monolayer PtSe2 on monolayer GaSe (parallel, AbbA BcA stacking), stacking sequence read from the bottom up, capital letters denote anions, lattice-matched by strain by rev-vdW-DF2 (remark: not checked against measurements; sensitive to the choice of valence shells) -> interlayer spacing between the facing atomic planes 3.048 Å
two-layer PtS2 with antiparallel alignment and atomic planes ordered AbC AcB from bottom to top, ε_biaxial = -4%, registry given bottom first, anions in caps by optB86b-vdW (remark: not checked against measurements; sensitive to the choice of valence shells) -> interlayer spacing between the facing atomic planes 2.941 Å
MoSSe/MoSe2 heterobilayer with AbA BaB stacking (MoSSe on top, Se-Mo-S from bottom to top), stacking sequence read from the bottom up, capital letters denote anions, lattice-matched by strain by LDA (remark: not checked against measurements) -> interlayer spacing between the facing atomic planes 3.059 Å, electrostatic potential step (vacuum above minus below) -714.3 mV, interlayer shear mode of rigid layers 22.1 cm-1, interlayer breathing mode of rigid layers 33.8 cm-1
monolayer PtS2 on monolayer GaS (parallel, AbbA BcA stacking), stacking sequence read from the bottom up, capital letters denote anions, lattice-matched by strain by rev-vdW-DF2 (remark: not checked against measurements; sensitive to the choice of valence shells) -> interlayer spacing between the facing atomic planes 2.963 Å
two-layer SnSe2 with antiparallel alignment and atomic planes ordered AbC AcB from bottom to top, site letters run upward through the stack, cations lowercase and anions uppercase by rev-vdW-DF2 (remark: not checked against measurements; sensitive to the choice of valence shells) -> interlayer spacing between the facing atomic planes 2.888 Å
a bilayer of α-In2Se3-type In2S3 (fourfold side down) on α-In2Se3-type In2S3 (fourfold side up) in AcBbA BcCaB stacking, sites lettered from the bottom, anions in capitals by optB86b-vdW (remark: not checked against measurements; a layer's own planes slip at some shifts, so it may keep its form only by symmetry; sensitive to the choice of valence shells) -> interlayer spacing between the facing atomic planes 2.969 Å
monolayer SnS2 on monolayer GaS (parallel, AbbA BcA stacking), stacking sequence read from the bottom up, capital letters denote anions, lattice-matched by strain by rev-vdW-DF2 (remark: not checked against measurements; sensitive to the choice of valence shells) -> interlayer spacing between the facing atomic planes 3.060 Å
1L SnS2 on 1L HfS2 with parallel alignment and AbC-AbC stacking order, stacking sequence read from the bottom up, capital letters denote anions, lattice-matched by strain by optB86b-vdW (remark: not checked against measurements; sensitive to the choice of valence shells) -> interlayer spacing between the facing atomic planes 2.958 Å
bilayer of GaSe-type Ga2SSe (Se-Ga-Ga-S from the bottom) on H-MoTe2 in AbA BaaB stacking, stacking sequence read from the bottom up, capital letters denote anions, lattice-matched by strain by r²SCAN+rVV10 (remark: not checked against measurements) -> interlayer spacing between the facing atomic planes 3.450 Å, electrostatic potential step (vacuum above minus below) -166.5 mV, interlayer shear mode of rigid layers 14.4 cm-1, interlayer breathing mode of rigid layers 25.9 cm-1, electron transfer from the lower layer to the upper -0.90 ×10¹² cm⁻²
2L H-MoTe2 (parallel, AbA BcB), ε_biaxial = -2%, registry given bottom first, anions in caps by rev-vdW-DF2 (remark: not checked against measurements; sensitive to the choice of valence shells) -> interlayer spacing between the facing atomic planes 3.489 Å
rhombohedral-stacked WSe2 bilayer in the AbA BcB configuration, ε_biaxial = -4%, registry given bottom first, anions in caps by rev-vdW-DF2 (remark: not checked against measurements; sensitive to the choice of valence shells) -> interlayer spacing between the facing atomic planes 3.248 Å
single-layer MoSe2 capped with one H-MoSTe layer (S-Mo-Te, Te outermost) in AbA-BaB stacking order, stacking sequence read from the bottom up, capital letters denote anions, lattice-matched by strain by r²SCAN+rVV10 (remark: not checked against measurements) -> interlayer spacing between the facing atomic planes 3.162 Å, electrostatic potential step (vacuum above minus below) 1452.0 mV, interlayer shear mode of rigid layers 16.0 cm-1, interlayer breathing mode of rigid layers 30.7 cm-1, electron transfer from the lower layer to the upper 2.58 ×10¹² cm⁻²
bilayer α-In2Se3 with AcBbA BcCaB stacking (tetrahedral sides facing each other), out-of-plane pressure of 4 GPa, stacking labeled bottom to top, anions in uppercase by r²SCAN+rVV10 (remark: not checked against measurements; a layer's own planes slip at some shifts, so it may keep its form only by symmetry) -> interlayer spacing between the facing atomic planes 2.665 Å, electrostatic potential step (vacuum above minus below) -5.3 mV, interlayer shear mode of rigid layers 21.2 cm-1, interlayer breathing mode of rigid layers 37.3 cm-1, mean electrostatic potential at the upper layer's atoms minus the lower's -4.2 mV, electron transfer from the lower layer to the upper 0.85 ×10¹² cm⁻²
rhombohedral-stacked MoS2 bilayer in the AbA BcB configuration, site letters run upward through the stack, cations lowercase and anions uppercase by rev-vdW-DF2 (remark: not checked against measurements; sensitive to the choice of valence shells) -> interlayer spacing between the facing atomic planes 3.021 Å
a parallel bilayer of boron phosphide on WS2 in AbA Bc stacking, sites lettered from the bottom, anions in capitals, strained to a common lattice by optB86b-vdW (remark: not checked against measurements; sensitive to the choice of valence shells) -> interlayer spacing between the facing atomic planes 3.290 Å
antiparallel bilayer of GaSe in AbbA BaaB stacking, site letters run upward through the stack, cations lowercase and anions uppercase by optB86b-vdW (remark: not checked against measurements; sensitive to the choice of valence shells) -> interlayer spacing between the facing atomic planes 3.244 Å
parallel-stacked bilayer GaS in the AbbA BccB configuration, site letters run upward through the stack, cations lowercase and anions uppercase by r²SCAN+rVV10 -> interlayer spacing between the facing atomic planes 3.184 Å, interlayer shear mode of rigid layers 16.2 cm-1, interlayer breathing mode of rigid layers 30.1 cm-1
an antiparallel bilayer of HfS2 in AbC AcB stacking, under a vertical pressure of 8 GPa, sites lettered from the bottom, anions in capitals by rev-vdW-DF2 (remark: not checked against measurements; sensitive to the choice of valence shells) -> interlayer spacing between the facing atomic planes 2.489 Å
rhombohedral-stacked WS2 bilayer in the AbA BcB configuration, ε_biaxial = +1%, registry given bottom first, anions in caps by rev-vdW-DF2 (remark: not checked against measurements; sensitive to the choice of valence shells) -> interlayer spacing between the facing atomic planes 3.040 Å
monolayer SnSe2 on monolayer GaSe (parallel, AbbA BcA stacking), stacking sequence read from the bottom up, capital letters denote anions, lattice-matched by strain by optB86b-vdW (remark: not checked against measurements; sensitive to the choice of valence shells) -> interlayer spacing between the facing atomic planes 3.139 Å
single-layer WSe2 capped with one H-MoSTe layer (Te-Mo-S, S outermost) in AbA-BaB stacking order, stacking sequence read from the bottom up, capital letters denote anions, lattice-matched by strain by optB86b-vdW (remark: not checked against measurements; sensitive to the choice of valence shells) -> interlayer spacing between the facing atomic planes 3.335 Å
parallel-stacked bilayer InSe in the AbbA BccB configuration, out-of-plane pressure of 4 GPa, stacking labeled bottom to top, anions in uppercase by LDA (remark: not checked against measurements) -> interlayer spacing between the facing atomic planes 2.479 Å, electrostatic potential step (vacuum above minus below) -23.4 mV, interlayer shear mode of rigid layers 25.1 cm-1, interlayer breathing mode of rigid layers 43.2 cm-1, mean electrostatic potential at the upper layer's atoms minus the lower's -24.6 mV
an antiparallel bilayer of MgCl2 on H-MoTe2 in AbA BaC stacking, sites lettered from the bottom, anions in capitals, strained to a common lattice by optB86b-vdW (remark: not checked against measurements; sensitive to the choice of valence shells) -> interlayer spacing between the facing atomic planes 3.417 Å
stack of two identically oriented SnS2 monolayers arranged as AbC AbC, site letters run upward through the stack, cations lowercase and anions uppercase by rev-vdW-DF2 (remark: not checked against measurements; sensitive to the choice of valence shells) -> interlayer spacing between the facing atomic planes 2.913 Å